DFT results

Crystal & Symmetry & System & Functional & Result & measured \\
\hline
MgZn2Be2Te5 & P222_1, no. 17 & - & r²SCAN+rVV10 & net spin moment 0.00 Bohr magnetons per atom & - \\
strontium carbonate & P6_3/mmc, no. 194 & - & r²SCAN & shear modulus μ 12 GPa; elastic modulus (E) 33 GPa & SrCO3 (strontianite (aragonite type), Pnma): shear modulus 32 GPa (single crystal, 298 K, aggregate from single-crystal stiffnesses, Brillouin spectroscopy) \\
Pr3Lu3CrSbTe & Pnnm, no. 58 & - & r²SCAN & bulk modulus B 50 GPa & - \\
Ti2Fe3IrSi2 & Pn-3m, no. 224 & double counting: fixed, bands: r2scan, kelvin: 600 & r²SCAN+DMFT at 600 K with a fixed double counting & proportion of states on the magnetic ions at the poorer edge of the DMFT band gap, defined as 0 if the gap is absent or set by a broad band 0.00 % & - \\